First-principles data

BEEF-vdW gives Fe₇Si (space group I4/mmm) a volume of 11.5 Å³ per atom.
DFT-PBEsol predicts that MgPb₃S₄ (space group P4/mmm) (under biaxial strain of +1% in the (001) plane) has a volume of 24.5 Å³ per atom.
OFR2 gives ZrNH (space group P4₂/mmc) a volume of 10.4 Å³ per atom.
PET-OMat-S (machine-learned potential) gives SbFeO₃ (space group Pnma) (remark: not the ground state) a volume of 12.1 Å³ per atom.